Computed values

Crystal & Symmetry & Functional & Remark & Formation energy [eV/atom] \\
\hline
KHI2 & I4/mcm & r2SCAN+D3(BJ)-ATM & - & -1.0 \\
LuHfGe$_4$ & Pm & mBEEF & - & -0.5 \\
VSn3Se8 & P2/m & r2SCAN+D3(BJ) & - & -0.5 \\
V$_5$Si & Cmmm & r2SCAN meta-GGA & - & -0.3 \\
KNa$_5$H$_4$F$_2$ & Cm & DFT (PBEsol) & - & -1.0 \\
Zr$_2$ZnN & R$\bar{3}$m & DFT-LDA & - & -1.2 \\
Li$_6$YLuAs$_4$ & C2/m & HSE06 hybrid DFT & - & -1.1 \\
MgZr3O & Pm-3m & DFT (PBEsol) & - & -1.1 \\
Pd$_2$LiCd$_5$ & Cmmm & DFT (PBEsol) & - & -0.3 \\
PtSnTe$_3$S & P3m1 & rVV10 & - & -0.3 \\
Mg$_5$Ag$_3$ & Cmmm & r2SCAN+SOC & doubtful: it includes the strain energy of another functional's geometry & -0.2 \\
Mg$_2$ZrIn & P4/mmm & DFT-LDA & - & -0.3 \\
TiNb$_2$CN$_2$ & I4/mmm & HSE06 hybrid DFT & - & -1.1 \\
Ca2LaCu & P4mm & mBEEF & - & 0.0 \\
Ga$_2$MoWO$_8$F$_2$ & P$\bar{4}$m2 & DFT (PBEsol) & - & -2.1 \\
Cd$_2$Pb$_2$STe$_3$ & P3m1 & PET-MAD-S 1.6 (machine-learned potential) & - & -0.5 \\
Ag3NbS2Se2 & Cmm2 & vdW-DF3-opt1 & - & -0.4 \\
La6P4TeSe & C2/m & DFT-LDA & - & -1.7 \\
Rb$_2$LaBiTe$_2$S$_2$ & P2/m & DFT (PBEsol) & - & -1.2 \\
InBiSe & P2$_1$/m & DFT-LDA & doubtful: it includes the strain energy of another functional's geometry & -0.2 \\
Cd$_5$SSe$_3$Te & R3m & r2SCAN meta-GGA & - & -0.6 \\
IrRhZnAl & F$\bar{4}$3m & r2SCAN+rVV10+SOC & - & -0.7 \\
Sc$_3$TiSn$_2$N$_2$ & P3m1 & r2SCAN meta-GGA & - & -1.4 \\
Mn$_4$Ru$_2$AlGa$_5$ & I4mm & PET-OMat-S (machine-learned potential) & not the ground state; doubtful: it relaxed to a cell whose proportions differ from the given one's by over 8% & -0.2 \\